DFT results

We ran DFT-r2SCAN on Al3Co2Fe (space group I4/mmm, No. 139) and found that its stiffness matrix element C44 is 161.4 GPa, its Hill-averaged Poisson ratio is 0.210, its aggregate compressional wave velocity V_P is 7.903 km s⁻¹, its isotropic aggregate V_S is 4.788 km s⁻¹ and its Debye temperature (elastic) is 701.8 K. We ran PET-MAD-S 1.6 (machine-learned potential) on CuNb6P2 (space group P-62m, No. 189) and found that its stiffness matrix element C44 is 97.12 GPa, its Hill-averaged Poisson ratio is 0.307, its aggregate compressional wave velocity V_P is 6.192 km s⁻¹, its isotropic aggregate V_S is 3.265 km s⁻¹ and its Debye temperature (elastic) is 431.2 K. When Pd2RuSc4Zn (space group R-3m, No. 166) is calculated with PET-OMat-S (machine-learned potential), the stiffness matrix element C44 is 44.13 GPa, the Hill-averaged Poisson ratio is 0.313, the aggregate compressional wave velocity V_P is 5.003 km s⁻¹, the isotropic aggregate V_S is 2.609 km s⁻¹ and the Debye temperature (elastic) is 332.1 K. When Au2Cu5Pt7W2 (space group I-42m, No. 121) is calculated with PET-OMat-S (machine-learned potential), the stiffness matrix element C44 is 58.10 GPa, the Hill-averaged Poisson ratio is 0.382, the aggregate compressional wave velocity V_P is 3.967 km s⁻¹, the isotropic aggregate V_S is 1.731 km s⁻¹ and the Debye temperature (elastic) is 236.8 K. We ran PET-OMat-S (machine-learned potential) on Sc4FePd (space group P4/mmm) and found that its stiffness matrix element C44 is 33.58 GPa, its Hill-averaged Poisson ratio is 0.303, its aggregate compressional wave velocity V_P is 4.754 km s⁻¹, its isotropic aggregate V_S is 2.526 km s⁻¹ and its Debye temperature (elastic) is 310.6 K. When BiO6PSr (space group P312, No. 149) is calculated with SevenNet-0 (machine-learned potential), the stiffness matrix element C44 is 36.88 GPa, the Hill-averaged Poisson ratio is 0.319, the aggregate compressional wave velocity V_P is 4.985 km s⁻¹, the isotropic aggregate V_S is 2.571 km s⁻¹ and the Debye temperature (elastic) is 356.5 K. We ran PET-OMAD-S (machine-learned potential) on AgSSbSe (space group R3m, No. 160) and found that its stiffness matrix element C44 is 23.79 GPa, its Hill-averaged Poisson ratio is 0.362, its aggregate compressional wave velocity V_P is 3.841 km s⁻¹, its isotropic aggregate V_S is 1.787 km s⁻¹ and its Debye temperature (elastic) is 215.6 K. When AlC2PbSc4 (space group P-6m2, No. 187) is calculated with PET-OMAD-S (machine-learned potential), the stiffness matrix element C44 is 36.93 GPa, the Hill-averaged Poisson ratio is 0.248, the aggregate compressional wave velocity V_P is 5.300 km s⁻¹, the isotropic aggregate V_S is 3.069 km s⁻¹ and the Debye temperature (elastic) is 388.2 K. When CsLaSe2 (space group R-3m, No. 166) is calculated with PET-OMat-S (machine-learned potential), the stiffness matrix element C44 is 17.38 GPa, the Hill-averaged Poisson ratio is 0.254, the aggregate compressional wave velocity V_P is 3.351 km s⁻¹, the isotropic aggregate V_S is 1.924 km s⁻¹ and the Debye temperature (elastic) is 191.2 K. When CoHfSi (space group R-3m, No. 166) (cell parameters taken from VCoSi) is calculated with SevenNet-l3i5 (machine-learned potential), the stiffness matrix element C44 is 65.49 GPa, the Hill-averaged Poisson ratio is 0.424, the aggregate compressional wave velocity V_P is 5.407 km s⁻¹, the isotropic aggregate V_S is 1.962 km s⁻¹ and the Debye temperature (elastic) is 278.4 K. We ran MACE-MPA-0 (machine-learned potential) on C3Hf2V2 (space group R3m, No. 160) and found that its stiffness matrix element C44 is 76.72 GPa, its Hill-averaged Poisson ratio is 0.304, its aggregate compressional wave velocity V_P is 5.959 km s⁻¹, its isotropic aggregate V_S is 3.165 km s⁻¹ and its Debye temperature (elastic) is 461.2 K. When Fe4Hf3V (space group P4/mmm, No. 123) is calculated with SevenNet-l3i5 (machine-learned potential), the stiffness matrix element C44 is 17.69 GPa, the Hill-averaged Poisson ratio is 0.430, the aggregate compressional wave velocity V_P is 4.520 km s⁻¹, the isotropic aggregate V_S is 1.579 km s⁻¹ and the Debye temperature (elastic) is 218.7 K. When ordered Sc1.5In0.5N (space group P63/mmc, No. 194) is calculated with PET-OMat-S (machine-learned potential), the stiffness matrix element C44 is 60.87 GPa, the Hill-averaged Poisson ratio is 0.212, the aggregate compressional wave velocity V_P is 6.490 km s⁻¹, the isotropic aggregate V_S is 3.923 km s⁻¹ and the Debye temperature (elastic) is 519.2 K. When Hf5In4Ir (space group P4/mmm, No. 123) is calculated with PET-OMat-S (machine-learned potential), the stiffness matrix element C44 is 68.88 GPa, the Hill-averaged Poisson ratio is 0.312, the aggregate compressional wave velocity V_P is 3.702 km s⁻¹, the isotropic aggregate V_S is 1.936 km s⁻¹ and the Debye temperature (elastic) is 234.4 K. When CoPd9Sn2 (space group P4/mmm, No. 123) is calculated with SevenNet-0 (machine-learned potential), the stiffness matrix element C44 is 54.89 GPa, the Hill-averaged Poisson ratio is 0.385, the aggregate compressional wave velocity V_P is 4.458 km s⁻¹, the isotropic aggregate V_S is 1.928 km s⁻¹ and the Debye temperature (elastic) is 257.6 K. We ran SevenNet-l3i5 (machine-learned potential) on KOP2RbSc2 (space group I4mm, No. 107) and found that its stiffness matrix element C44 is 11.67 GPa, its Hill-averaged Poisson ratio is 0.191, its aggregate compressional wave velocity V_P is 4.268 km s⁻¹, its isotropic aggregate V_S is 2.637 km s⁻¹ and its Debye temperature (elastic) is 302.7 K. We ran MACE-MPA-0 (machine-learned potential) on Pb3CdSnS5 (space group R3m) and found that its stiffness matrix element C44 is 28.78 GPa, its Hill-averaged Poisson ratio is 0.335, its aggregate compressional wave velocity V_P is 3.487 km s⁻¹, its isotropic aggregate V_S is 1.738 km s⁻¹ and its Debye temperature (elastic) is 197.8 K. We ran DFT-PBEsol on AlOsRuZr (space group F-43m, No. 216) (cell parameters taken from ZrRuFeAl) and found that its stiffness matrix element C44 is 117.0 GPa, its Hill-averaged Poisson ratio is 0.328, its aggregate compressional wave velocity V_P is 6.059 km s⁻¹, its isotropic aggregate V_S is 3.069 km s⁻¹ and its Debye temperature (elastic) is 421.7 K. We ran SevenNet-l3i5 (machine-learned potential) on GaGdHg (space group P63/mmc, No. 194) and found that its stiffness matrix element C44 is 27.30 GPa, its Hill-averaged Poisson ratio is 0.323, its aggregate compressional wave velocity V_P is 3.143 km s⁻¹, its isotropic aggregate V_S is 1.607 km s⁻¹ and its Debye temperature (elastic) is 188.1 K. We ran PET-OMat-S (machine-learned potential) on GeLi2MnSe4 (space group I-42m, No. 121) and found that its stiffness matrix element C44 is 16.92 GPa, its Hill-averaged Poisson ratio is 0.312, its aggregate compressional wave velocity V_P is 3.773 km s⁻¹, its isotropic aggregate V_S is 1.972 km s⁻¹ and its Debye temperature (elastic) is 227.0 K. We ran MACE-MPA-0 (machine-learned potential) on Ti2AuAl (space group I4/mmm) and found that its stiffness matrix element C44 is 96.94 GPa and its Hill-averaged Poisson ratio is 0.333. We ran MACE-MPA-0 (machine-learned potential) on C4MoSi2Ta (space group P3m1, No. 156) and found that its stiffness matrix element C44 is 54.92 GPa, its Hill-averaged Poisson ratio is 0.319, its aggregate compressional wave velocity V_P is 6.320 km s⁻¹, its isotropic aggregate V_S is 3.261 km s⁻¹ and its Debye temperature (elastic) is 474.1 K. When Ag5Cu4 (space group I4/mmm, No. 139) is calculated with PET-OMat-S (machine-learned potential), the stiffness matrix element C44 is 46.87 GPa, the Hill-averaged Poisson ratio is 0.383, the aggregate compressional wave velocity V_P is 3.766 km s⁻¹, the isotropic aggregate V_S is 1.641 km s⁻¹ and the Debye temperature (elastic) is 222.9 K. When Cd2Hg2SSe3 (space group P3m1, No. 156) is calculated with PET-MAD-S 1.6 (machine-learned potential), the stiffness matrix element C44 is 13.14 GPa, the Hill-averaged Poisson ratio is 0.357, the aggregate compressional wave velocity V_P is 3.272 km s⁻¹, the isotropic aggregate V_S is 1.543 km s⁻¹ and the Debye temperature (elastic) is 169.4 K.